Calculated properties

formula, symmetry, case, theory, remark, result
amorphous HfO2 film surface with an areal OH density of 6.7/nm², -, "reaction O-H* + HfCp2Me2 → O-Hf(C5H5)2Me* + CH4 (HfCp2Me2 = bis(cyclopentadienyl)dimethylhafnium) at a full inhibitor layer of acetic acid (bound by AcOH + OH* → C2H3O2* + H2O; 6.7 per nm²), less one molecule per cell,, simulation cell cross-section 1.19 nm²", ωB97M-V//r2SCAN+rVV10, "not checked against measurements; a surface atom is drawn up, over an unknown barrier; one patch of a glass that a learned potential made", ΔE_r for forming the adsorbed products from the non-interacting reactants -1.71 eV; ΔE_rxn (separated reactants → separated products) -1.44 eV
amorphous InGaZnO4 of low density (5.53 g/cm³), -, "Zn atom (bonded to 4 O; 2.40 Å from the defect) at interstitial H (charge +1; as a hydroxyl; nearest metals Zn at 2.4 Å, In at 2.6 Å, In at 2.7 Å, Ga at 2.9 Å and In at 3.4 Å)", DFT-r2SCAN, "not checked against measurements; a learned potential made the glass; includes a lasting rearrangement of the glass; without the cell's charged background, about 0.2 eV higher per unit of positive charge; with the core hole its sign may differ", "initial-state Zn 1s core-level binding energy shift relative to the Zn average in the defect-free film 0.44 eV; Zn 1s binding energy shift in the initial-state approximation, relative to the same atom without the defect -0.09 eV"
α-quartz SiO2, P3221, Ba on Si's site, DFT-r2SCAN, the spin is unsure; a lower state may be missing, no. of unpaired electrons for defect charge -2 0.0
gas-phase reaction e + VO2 → VO + O⁺ + 2e, -, -, PBE0-D3(BJ)//ωB97X-D3(BJ), not checked against measurements, 0 K thermochemical limit for the reaction 19.00 eV
"zinc blende GaN doped with Si on 12.5% of cation sites, charge-compensated by cation vacancies on 4.17% of cation sites", -, "relaxed lattice parameters and positions (zero stress), one Ga40Si6N48 SQS, no configurational averaging", r2SCAN+rVV10, not checked against measurements, a lattice parameter 4.444 angstrom
aqueous cleavage of the Si-Si bond of SiH2(OH)-SiH2CH3 (a cluster model of carbon-doped silicon) by F⁻, -, "3 added explicit waters, c(etchant) = 1 mol/L, along the associative path", ωB97M-V/C-PCM//B3LYP-D4, this method missed its lab check; the change with temperature is unreliable, log10 of the Eyring rate constant per bond (s⁻¹) at 80 °C and 1 M etchant 0.4
orthorhombic disilicon dinitride oxide, Cmc21, "oxygen–silicon divacancy (V_O–V_Si), charge 0, spin 1, about C1 symmetry, nucleus: Si with 1 O at 1.63 Å and 3 N at 1.69 to 1.74 Å, 1.69 Å from the atom with the most spin, the lower in isotropic coupling's size of 2 such", DFT-HSE06, the ground state is unsure; the isotropic part lacks core polarization, ²⁹Si isotropic hf coupling (A_xx + A_yy + A_zz)/3 15.5 MHz; ²⁹Si anisotropic HFCC A_aniso (A∥ = A_iso + 2A_aniso) -1.28 MHz
4H-carborundum, -, "phosphorus–hydrogen complex (P_C–H_i), energetically preferred configuration in each charge state", DFT-HSE06, the pair may not be bound; it may have changed its form; not checked against measurements, "variation in defect formation energy with Fermi level at the top of the valence band, charge state +2, isotropic volume change of +1.5% -338 meV"
oxygen–krypton neutral-atom pair in isolation, -, "lowest-lying state found, measured from the free-atom dissociation limit", scalar-relativistic Hartree-Fock, not checked against measurements, interatomic potential at 0.15 Å 9615.0 eV; interatomic potential at 0.2 Å 5572.2 eV; interatomic potential at 0.25 Å 3602.5 eV; interatomic potential at 0.3 Å 2390.8 eV; interatomic potential at 0.35 Å 1630.8 eV; interatomic potential at 0.4 Å 1146.1 eV
Rh_5/Gr, -, "most stable configuration found, no reaction with the surface", DFT-PBEsol, the same calculation in r2SCAN+rVV10 missed its lab check, "−E_form per atom of the adsorbed cluster, relative to isolated adatoms (positive = stable) 1.54 eV; detachment energy of one atom to an isolated adatom 2.27 eV; formation energy per atom with respect to bulk metal 2.79 eV; per-atom atomisation energy of the adsorbed cluster into gas-phase atoms, leaving the clean slab 3.88 eV; dissociation energy into adsorbed 3-atom and 2-atom clusters 3.57 eV"
zinc-blende GaAs, F-43m, "vacancy of As next to a vacancy of Ga, charge -1, spin 1/2, about Cs symmetry, nucleus: Ga with 3 As at 2.47 Å, with the most spin", DD-PBE0 on HSE06 geometries, this charge is never the stable one, spin density integrated over the atom's Voronoi cell 0.393 electrons
moly disilicide, -, "ledge along [1-11] on the (110)-oriented surface, C11b structure, unreconstructed, one layer high, from the vicinal (3 2 -1) surface with terraces 9.8 Å wide, second lowest-energy edge termination in PBEsol at midway chemical potentials, whose least coordinated atom is Si with 5 neighbours, with 1 more Si atom per period than the crystal and its terraces would have, mean over the Mo atoms with 8 neighbours within 3.13 Å", DFT-PBEsol, -, "displacement u_⊥ from the bulk lattice site (normal to the vicinal plane, positive outwards) -0.11 angstrom; mean bond strain with respect to the bulk crystal -1.2 %; centre of gravity of the occupied d states referenced to the Fermi energy -2.35 eV"